Computed values

crystal, case, method, remark, ¹³⁹La isotropic hyperfine coupling constant [MHz], anisotropic ¹³⁹La hyperfine coupling constant b (A∥ = a + 2b) [MHz]
hexagonal La2O3, "N–Zr defect pair (N_O–Zr_La), charge +1, spin 1/2, on the O site with 6 La at a mean 2.73 Å, about C1 symmetry, nucleus: La with 7 O at 2.35 to 2.79 Å, 4.85 Å from the atom with the most spin", r²SCAN on HSE06 geometries, this charge is never the stable one; the isotropic part lacks core polarization, 11.9, 1.67